Calculations on AsSbSe<sub>2</sub>Te (P2/m) with r2SCAN+D3(BJ) yield a formation enthalpy of -0.09 eV per atom.
Calculations on BaPbZr<sub>2</sub>O<sub>6</sub> (Pmm2) with vdW-DF yield a formation enthalpy of -3.14 eV per atom.